Simulation summary

## reaction MoCp2* → Mo(Cp)* + (Cp)* on Mo(111)
rev-vdW-DF2 results
remark: this method missed its lab check
activation energy from the adsorbed reactant: 0.53 eV

## amorphous InGaZnO_x (In/Ga/Zn molar ratio 3/1/2), O atom (bonded to 1 In and 2 Ga at 1.83 to 2.16 Å), defect-free, quenched sample 7
LAK on r2SCAN geometries results
remark: such values missed their lab check; a learned potential made the glass
¹⁷O quadrupolar coupling constant C_Q: 5.01 MHz

## monoclinic ScAl7N8 (Cm, No. 8), nickel interstitial, an ordered alloy, with the pure elements as reservoirs
DFT-HSE06 results
remark: a lower state may be missing; a hybrid suits this metal reservoir poorly; not checked against measurements
midgap formation energy: 3.40 eV
lowest-formation-energy charge state at midgap: 1 e
defect formation energy at the valence band maximum (q = +2): -1.30 eV
defect formation energy at the valence band maximum (q = +1): 0.71 eV
defect formation energy at the valence band maximum (q = 0): 3.80 eV
defect formation energy at the valence band maximum (q = -1): 8.84 eV

## bare Ru(0001) surface, HfI4 adsorbed on a full inhibitor layer of (dimethylamino)trimethylsilane (bound by SiMe3(NMe2) → SiC5H14N* + ½ H2; 1.9 per nm²), less one molecule per cell,, 1.57 nm² cell
transition-state theory on r2SCAN+rVV10 results
remark: not checked against measurements; with estimated vibrations
Arrhenius activation energy for molecular desorption (250 °C): 4.91 eV
log10 of the desorption prefactor of the molecularly adsorbed species in s⁻¹ at 250 °C: 18.5
common logarithm of k_des in s⁻¹ for the molecularly adsorbed species leaving intact at 150 °C: -40.0
common logarithm of k_des in s⁻¹ for the molecularly adsorbed species leaving intact at 250 °C: -28.8
common logarithm of k_des in s⁻¹ for the molecularly adsorbed species leaving intact at 350 °C: -21.2